Simulation summary

Q: What does HSE06 with spin–orbit coupling give for conduction-band electrons in Sr2ZnN2 (strontium zinc nitride) (I4/mmm, #139)?
A: The Seebeck coefficient at 300 K (doping 1e+18 per cm³) is -376 μV/K, the Seebeck coefficient at 300 K (doping 1e+19 per cm³) is -189 μV/K, the Seebeck coefficient at 300 K (doping 1e+20 per cm³) is -76 μV/K and the Seebeck coefficient at 300 K (doping 1e+21 per cm³) is -77 μV/K.

Task: estimate the r²SCAN with spin–orbit coupling result for electrons in InI (Cmcm).
Answer: Seebeck coefficient at 300 K (doping 1e+18 per cm³) -380 μV/K, Seebeck coefficient at 300 K (doping 1e+19 per cm³) -192 μV/K, Seebeck coefficient at 300 K (doping 1e+20 per cm³) -60 μV/K and Seebeck coefficient at 300 K (doping 1e+21 per cm³) -42 μV/K

Task: estimate the HSE06 with spin–orbit coupling result for free holes in Rh(SO4)F (P-1, #2).
Answer: Seebeck coefficient at 300 K (doping 1e+18 per cm³) 709 μV/K, Seebeck coefficient at 300 K (doping 1e+19 per cm³) 511 μV/K, Seebeck coefficient at 300 K (doping 1e+20 per cm³) 316 μV/K and Seebeck coefficient at 300 K (doping 1e+21 per cm³) 135 μV/K

Task: estimate the r²SCAN with spin–orbit coupling result for conduction-band electrons in In7Te10 (indium telluride) (R32, #155) (remark: The undoped crystal's own electrons and holes change the coefficient by 10 μV/K or more up to 10¹⁸ per cm³ at 900 K, and the second set's often at heavier doping and lower temperature too. Those values hang on the gap, and on giving electrons and holes the same relaxation time. r2SCAN usually makes a gap too narrow. In the DFT code and without spin-orbit coupling, HSE06 gives these bands a gap of 1.72 eV).
Answer: Seebeck coefficient at 300 K (doping 1e+18 per cm³) -601 μV/K, Seebeck coefficient at 300 K (doping 1e+19 per cm³) -404 μV/K, Seebeck coefficient at 300 K (doping 1e+20 per cm³) -215 μV/K and Seebeck coefficient at 300 K (doping 1e+21 per cm³) -53 μV/K

Q: What does HSE06 with spin–orbit coupling give for electrons in InAl3N4 (Cm)?
A: The Seebeck coefficient at 300 K (doping 1e+18 per cm³) is -323 μV/K, the Seebeck coefficient at 300 K (doping 1e+19 per cm³) is -143 μV/K and the Seebeck coefficient at 300 K (doping 1e+20 per cm³) is -38 μV/K.

Q: What does HSE06 with spin–orbit coupling give for electrons in Sr2Ca3Sb4 (P21/c)?
A: The Seebeck coefficient at 300 K (doping 1e+18 per cm³) is -682 μV/K, the Seebeck coefficient at 300 K (doping 1e+19 per cm³) is -484 μV/K, the Seebeck coefficient at 300 K (doping 1e+20 per cm³) is -285 μV/K and the Seebeck coefficient at 300 K (doping 1e+21 per cm³) is -89 μV/K.

Q: What does HSE06 with spin–orbit coupling give for holes in Mg6HfS8 (Fm-3m)?
A: The Seebeck coefficient at 300 K (doping 1e+18 per cm³) is 606 μV/K, the Seebeck coefficient at 300 K (doping 1e+19 per cm³) is 408 μV/K, the Seebeck coefficient at 300 K (doping 1e+20 per cm³) is 218 μV/K and the Seebeck coefficient at 300 K (doping 1e+21 per cm³) is 82 μV/K.

Q: What does HSE06 with spin–orbit coupling give for conduction-band electrons in alpha-HIO3?
A: The Seebeck coefficient at 300 K (doping 1e+18 per cm³) is -540 μV/K, the Seebeck coefficient at 300 K (doping 1e+19 per cm³) is -344 μV/K, the Seebeck coefficient at 300 K (doping 1e+20 per cm³) is -160 μV/K and the Seebeck coefficient at 300 K (doping 1e+21 per cm³) is -44 μV/K.

Q: What does HSE06 with spin–orbit coupling give for conduction-band electrons in Ba5Cd2Sb4O2 (C2/m, #12)?
A: The Seebeck coefficient at 300 K (doping 1e+18 per cm³) is -442 μV/K, the Seebeck coefficient at 300 K (doping 1e+19 per cm³) is -252 μV/K and the Seebeck coefficient at 300 K (doping 1e+20 per cm³) is -91 μV/K.

Q: What does HSE06 with spin–orbit coupling give for conduction-band electrons in K2SnO2 (potassium tin oxide) (P212121, #19)?
A: The Seebeck coefficient at 300 K (doping 1e+18 per cm³) is -581 μV/K, the Seebeck coefficient at 300 K (doping 1e+19 per cm³) is -385 μV/K, the Seebeck coefficient at 300 K (doping 1e+20 per cm³) is -209 μV/K and the Seebeck coefficient at 300 K (doping 1e+21 per cm³) is -90 μV/K.

Q: What does r²SCAN with spin–orbit coupling give for free holes in PbS (lead sulfide) (Pnma, #62) (remark: The undoped crystal's own electrons and holes change the coefficient by 10 μV/K or more up to 10¹⁸ per cm³ at 900 K, and the second set's often at heavier doping and lower temperature too. Those values hang on the gap, and on giving electrons and holes the same relaxation time. r2SCAN usually makes a gap too narrow. HSE06 gives these bands a gap of 1.31 eV)?
A: The Seebeck coefficient at 300 K (doping 1e+18 per cm³) is 455 μV/K, the Seebeck coefficient at 300 K (doping 1e+19 per cm³) is 264 μV/K, the Seebeck coefficient at 300 K (doping 1e+20 per cm³) is 118 μV/K and the Seebeck coefficient at 300 K (doping 1e+21 per cm³) is 57 μV/K.

Task: estimate the HSE06 with spin–orbit coupling result for conduction-band electrons in Ag2SiTe3 (Cmc21, #36).
Answer: Seebeck coefficient at 300 K (doping 1e+18 per cm³) -377 μV/K, Seebeck coefficient at 300 K (doping 1e+19 per cm³) -230 μV/K, Seebeck coefficient at 300 K (doping 1e+20 per cm³) -138 μV/K and Seebeck coefficient at 300 K (doping 1e+21 per cm³) -44 μV/K

Q: What does HSE06 with spin–orbit coupling give for conduction-band electrons in BaGa2Se2S2 (Cccm, #66)?
A: The Seebeck coefficient at 300 K (doping 1e+18 per cm³) is -380 μV/K, the Seebeck coefficient at 300 K (doping 1e+19 per cm³) is -191 μV/K, the Seebeck coefficient at 300 K (doping 1e+20 per cm³) is -61 μV/K and the Seebeck coefficient at 300 K (doping 1e+21 per cm³) is -24 μV/K.

Q: What does HSE06 with spin–orbit coupling give for free holes in Rb2ZnH4 (rubidium zinc hydride) (Pnma, #62)?
A: The Seebeck coefficient at 300 K (doping 1e+18 per cm³) is 672 μV/K, the Seebeck coefficient at 300 K (doping 1e+19 per cm³) is 474 μV/K, the Seebeck coefficient at 300 K (doping 1e+20 per cm³) is 277 μV/K and the Seebeck coefficient at 300 K (doping 1e+21 per cm³) is 96 μV/K.

Task: estimate the HSE06 with spin–orbit coupling result for holes in alpha-Hf2O(PO4)2 (C2/m).
Answer: Seebeck coefficient at 300 K (doping 1e+18 per cm³) 707 μV/K, Seebeck coefficient at 300 K (doping 1e+19 per cm³) 509 μV/K, Seebeck coefficient at 300 K (doping 1e+20 per cm³) 311 μV/K and Seebeck coefficient at 300 K (doping 1e+21 per cm³) 125 μV/K

Task: estimate the HSE06 with spin–orbit coupling result for holes in Bi2Cu2O2TeS (P4mm).
Answer: Seebeck coefficient at 300 K (doping 1e+18 per cm³) 564 μV/K, Seebeck coefficient at 300 K (doping 1e+19 per cm³) 389 μV/K, Seebeck coefficient at 300 K (doping 1e+20 per cm³) 195 μV/K and Seebeck coefficient at 300 K (doping 1e+21 per cm³) 50 μV/K

Task: estimate the HSE06 with spin–orbit coupling result for holes in BiPO4 (P21/m).
Answer: Seebeck coefficient at 300 K (doping 1e+18 per cm³) 552 μV/K, Seebeck coefficient at 300 K (doping 1e+19 per cm³) 355 μV/K, Seebeck coefficient at 300 K (doping 1e+20 per cm³) 171 μV/K and Seebeck coefficient at 300 K (doping 1e+21 per cm³) 56 μV/K

Q: What does HSE06 with spin–orbit coupling give for conduction-band electrons in ordered Ga0.25Al1.75O3 (R-3, #148)?
A: The Seebeck coefficient at 300 K (doping 1e+18 per cm³) is -377 μV/K, the Seebeck coefficient at 300 K (doping 1e+19 per cm³) is -189 μV/K and the Seebeck coefficient at 300 K (doping 1e+20 per cm³) is -56 μV/K.

Q: What does r²SCAN with spin–orbit coupling give for conduction-band electrons in MgGa2SnN4 (magnesium gallium tin nitride) (I-42m, #121)?
A: The Seebeck coefficient at 300 K (doping 1e+18 per cm³) is -263 μV/K, the Seebeck coefficient at 300 K (doping 1e+19 per cm³) is -100 μV/K and the Seebeck coefficient at 300 K (doping 1e+20 per cm³) is -27 μV/K.

Task: estimate the HSE06 with spin–orbit coupling result for electrons in GeSb2Se4 (R-3m).
Answer: Seebeck coefficient at 300 K (doping 1e+18 per cm³) -266 μV/K, Seebeck coefficient at 300 K (doping 1e+19 per cm³) -114 μV/K and Seebeck coefficient at 300 K (doping 1e+20 per cm³) -49 μV/K

Task: estimate the r²SCAN with spin–orbit coupling result for free holes in Cu2MgSiSe2S2 (Fmm2, #42).
Answer: Seebeck coefficient at 300 K (doping 1e+18 per cm³) 582 μV/K, Seebeck coefficient at 300 K (doping 1e+19 per cm³) 386 μV/K, Seebeck coefficient at 300 K (doping 1e+20 per cm³) 209 μV/K and Seebeck coefficient at 300 K (doping 1e+21 per cm³) 108 μV/K

Task: estimate the r²SCAN with spin–orbit coupling result for electrons in HfSn2F8 (C2/m).
Answer: Seebeck coefficient at 300 K (doping 1e+18 per cm³) -647 μV/K, Seebeck coefficient at 300 K (doping 1e+19 per cm³) -449 μV/K, Seebeck coefficient at 300 K (doping 1e+20 per cm³) -254 μV/K and Seebeck coefficient at 300 K (doping 1e+21 per cm³) -78 μV/K

Q: What does r²SCAN with spin–orbit coupling give for holes in NaAlSi3O8 (P-1) (remark: The holes are so heavy that they may hop rather than move in bands, which the calculation assumes)?
A: The Seebeck coefficient at 300 K (doping 1e+18 per cm³) is 734 μV/K, the Seebeck coefficient at 300 K (doping 1e+19 per cm³) is 535 μV/K, the Seebeck coefficient at 300 K (doping 1e+20 per cm³) is 338 μV/K and the Seebeck coefficient at 300 K (doping 1e+21 per cm³) is 146 μV/K.

Q: What does r²SCAN with spin–orbit coupling give for conduction-band electrons in CuMo2SbO8 (C2/c, #15) (remark: The undoped crystal's own electrons and holes change the coefficient by 10 μV/K or more up to 10¹⁸ per cm³ at 600 K and up to 10²⁰ at 900 K, and the second set's often at heavier doping and lower temperature too. Those values hang on the gap, and on giving electrons and holes the same relaxation time. r2SCAN usually makes a gap too narrow. HSE06 gives these bands a gap of 1.51 eV)?
A: The Seebeck coefficient at 300 K (doping 1e+18 per cm³) is -658 μV/K, the Seebeck coefficient at 300 K (doping 1e+19 per cm³) is -460 μV/K, the Seebeck coefficient at 300 K (doping 1e+20 per cm³) is -264 μV/K and the Seebeck coefficient at 300 K (doping 1e+21 per cm³) is -98 μV/K.

Q: What does HSE06 with spin–orbit coupling give for electrons in LaP5 (P21/m)?
A: The Seebeck coefficient at 300 K (doping 1e+18 per cm³) is -501 μV/K, the Seebeck coefficient at 300 K (doping 1e+19 per cm³) is -303 μV/K, the Seebeck coefficient at 300 K (doping 1e+20 per cm³) is -121 μV/K and the Seebeck coefficient at 300 K (doping 1e+21 per cm³) is -28 μV/K.

Q: What does HSE06 with spin–orbit coupling give for free holes in Hf2ZrGeO8 (I-42m, #121)?
A: The Seebeck coefficient at 300 K (doping 1e+18 per cm³) is 681 μV/K, the Seebeck coefficient at 300 K (doping 1e+19 per cm³) is 484 μV/K, the Seebeck coefficient at 300 K (doping 1e+20 per cm³) is 293 μV/K and the Seebeck coefficient at 300 K (doping 1e+21 per cm³) is 149 μV/K.

Q: What does HSE06 with spin–orbit coupling give for free holes in C12H2AgBr2N4 (P-1, #2)?
A: The Seebeck coefficient at 300 K (doping 1e+18 per cm³) is 643 μV/K, the Seebeck coefficient at 300 K (doping 1e+19 per cm³) is 445 μV/K, the Seebeck coefficient at 300 K (doping 1e+20 per cm³) is 250 μV/K and the Seebeck coefficient at 300 K (doping 1e+21 per cm³) is 64 μV/K.

Task: estimate the HSE06 with spin–orbit coupling result for free holes in Lu3TaO7 (lutetium tantalum oxide) (C2221, #20).
Answer: Seebeck coefficient at 300 K (doping 1e+18 per cm³) 572 μV/K, Seebeck coefficient at 300 K (doping 1e+19 per cm³) 374 μV/K, Seebeck coefficient at 300 K (doping 1e+20 per cm³) 189 μV/K and Seebeck coefficient at 300 K (doping 1e+21 per cm³) 84 μV/K

Q: What does HSE06 with spin–orbit coupling give for free holes in ZrSi2O6 (C2/c, #15)?
A: The Seebeck coefficient at 300 K (doping 1e+18 per cm³) is 722 μV/K, the Seebeck coefficient at 300 K (doping 1e+19 per cm³) is 523 μV/K, the Seebeck coefficient at 300 K (doping 1e+20 per cm³) is 326 μV/K and the Seebeck coefficient at 300 K (doping 1e+21 per cm³) is 145 μV/K.

Q: What does r²SCAN with spin–orbit coupling give for conduction-band electrons in ZrBeSi (zirconium beryllium silicide) (P63/mmc, #194) (remark: The undoped crystal's own electrons and holes change the coefficient by 10 μV/K or more up to 10²¹ per cm³ at 300 K, up to 10²¹ at 600 K and up to 10²¹ at 900 K, and the second set's often at heavier doping and lower temperature too. Those values hang on the overlap, and on giving electrons and holes the same relaxation time. HSE06 gives these bands no gap)?
A: The Seebeck coefficient at 300 K (doping 1e+18 per cm³) is -15 μV/K, the Seebeck coefficient at 300 K (doping 1e+19 per cm³) is -16 μV/K, the Seebeck coefficient at 300 K (doping 1e+20 per cm³) is -18 μV/K and the Seebeck coefficient at 300 K (doping 1e+21 per cm³) is -25 μV/K.

Task: estimate the r²SCAN with spin–orbit coupling result for conduction-band electrons in LaAgZnAs2 (lanthanum silver zinc arsenide) (P3m1, #156) (remark: The undoped crystal's own electrons and holes change the coefficient by 10 μV/K or more up to 10¹⁸ per cm³ at 600 K and up to 10¹⁹ at 900 K, and the second set's often at heavier doping and lower temperature too. Those values hang on the gap, and on giving electrons and holes the same relaxation time. r2SCAN usually makes a gap too narrow. HSE06 gives these bands a gap of 0.71 eV).
Answer: Seebeck coefficient at 300 K (doping 1e+18 per cm³) -368 μV/K, Seebeck coefficient at 300 K (doping 1e+19 per cm³) -218 μV/K, Seebeck coefficient at 300 K (doping 1e+20 per cm³) -148 μV/K and Seebeck coefficient at 300 K (doping 1e+21 per cm³) -67 μV/K

Q: What does HSE06 with spin–orbit coupling give for free holes in cubic double perovskite Ba2ZnWO6?
A: The Seebeck coefficient at 300 K (doping 1e+18 per cm³) is 776 μV/K, the Seebeck coefficient at 300 K (doping 1e+19 per cm³) is 578 μV/K, the Seebeck coefficient at 300 K (doping 1e+20 per cm³) is 382 μV/K and the Seebeck coefficient at 300 K (doping 1e+21 per cm³) is 196 μV/K.